Q: What does HSE06 give for VNiSi$_3$ (space group P2/m, monoclinic) (remark: doubtful: the cell isn't fully relaxed)?
A: The volume is 14.0 Å³ per atom.

Task: estimate the r2SCAN result for NbMo$_2$Pt$_2$Ga$_6$ (space group Cm, monoclinic).
Answer: volume 15.5 Å³ per atom

Q: What does TM give for SrPtZn$_4$ (space group P$\bar{6}$m2, hexagonal)?
A: The volume is 17.9 Å³ per atom.

Task: estimate the HSE06 result for ordered FeAl$_{1.5}$Ga$_{0.5}$ (space group Fd$\bar{3}$m, cubic).
Answer: volume 13.1 Å³ per atom

Q: What does PET-OMat-S (machine-learned potential) give for La$_2$Mn$_2$CSi$_2$ (space group C2/m, monoclinic)?
A: The volume is 18.2 Å³ per atom.

Task: estimate the vdW-DF-cx result for tetragonal CHN (space group I4mm) (at 1 GPa).
Answer: volume 11.7 Å³ per atom

Task: estimate the r2SCAN result for Ba$_2$Zn$_4$Si$_3$GeO$_{14}$ (space group Pm, monoclinic).
Answer: volume 14.3 Å³ per atom

Q: What does MACE-MPA-0 (machine-learned potential) give for Hf$_3$PtS$_4$Te$_4$ (space group R3m, rhombohedral)?
A: The volume is 26.9 Å³ per atom.